Computed values

* PdCo2PtGe2 (Amm2), at 4.5 GPa: HSE12s near-Fermi-level density of states (DOS, window half-width ≈ 0.4 eV) 0.236 states/eV per atom, maximum spin magnetic moment on a single atom 1.884 Bohr magnetons
* ordered NiBr₀.₅Cl₁.₅ (P-1, triclinic), P-1 ordered phase, 43% dissimilar pairs: r²SCAN+rVV10 E_f -0.70 eV atom⁻¹
* intermetallic V₃Co₂Pt (P4/mmm, tetragonal): r2SCAN E_f -0.21 eV atom⁻¹
* intermetallic PdInSn (R3m, rhombohedral), with the lattice vectors of AgInSn: r2SCAN near-Fermi-level density of states (DOS, window half-width ≈ 0.2 eV) 0.415 states/eV per atom, average band velocity magnitude at EF 7.994 10⁵ m/s
* CsRb3P2Br10 (Pmm2), at 1.5 GPa: MACE-MPA-0 (machine-learned potential) cell volume per atom 34.6 Å³/atom
* ordered CrS₁.₅Se₀.₅ (P3m1, trigonal): PET-OMat-S+D3(BJ) (machine-learned potential) elastic stiffness coefficient c44 19.19 GPa, ν (Hill average) 0.236
* ordered CdS₀.₈Se₀.₂ (I4/m, tetragonal), uniaxially strained by +1% along [001]: TM optical transition energy (median) 4.508 eV, E_strain 0.588 meV/atom, longitudinal stress in uniaxial tension (+) or compression (−) 1.118 GPa
* BaSrCaLaTe4 (P2/m): PBEsol E_f -1.67 eV atom⁻¹
* Ti3W5 (Im-3m): r²SCAN+D3(BJ)-ATM cell volume per atom 15.7 Å³/atom
* barium strontium scandium oxide BaSr₂Sc₄O₉ (R-3m, rhombohedral): RS-DDH calculated minimum vertical band gap 4.762 eV
* intermetallic SrZnSn (P-6m2, hexagonal), with the lattice vectors of SrAgSn: LDA (remark: doubtful) average band velocity magnitude at EF 6.279 10⁵ m/s
* intermetallic W₄Mo₃ (R-3m, rhombohedral), +1.2% isotropic strain within the (0001) plane: r2SCAN cell parameter a 4.525 Å, cell parameter along the c axis 18.96 Å, D_calc 15.16 g cm⁻³, average nearest-neighbour interatomic distance 2.708 Å, minimum first-shell distance around Mo 2.709 Å, longest Mo–X distance (X = first-shell neighbor) 2.764 Å